Ge substituting for C in MnCO3 [P2/c] (1 in 6) was studied in r²SCAN (remark: not the ground state), where its net spin magnetisation per cell equals 30 μ_B and its largest atomic spin magnetic moment equals 4.384 μ_B.
Within r²SCAN, Zr3Ti2NbSn2Pb [Amm2] is found to have a DOS near E_F (about ±0.4 eV) of 0.639 states/eV per atom and a mixing enthalpy with respect to P-62m Zr3Ti3Sn2Pb and P-62m Zr3Nb3Sn2Pb of -20.98 meV/atom.
Hf3Ru2Ni [P4/mmm] was studied in r²SCAN, where its elastic constant C33 equals 278.2 GPa, its elastic constant C44 equals 73.70 GPa, its Poisson's ratio (Hill) equals 0.311, its longitudinal sound velocity v_l (polycrystalline) equals 4.729 km s⁻¹, its polycrystalline shear wave velocity equals 2.475 km s⁻¹ and its θ_D from elastic constants equals 323.6 K.
Within MS-PBEl, a neutral Mo vacancy in TiV2MoN4 [P3m1] (32-atom cell) is found to have a DOS near E_F (about ±0.4 eV) of 0.463 states/eV per atom.